Calculated properties

* hexagonal Ga1 Pb1 Ti6 (P-6m2): DFT (PBEsol) (remark: doubtful) density of states within about 0.2 eV of the Fermi level 0.879 states/eV per atom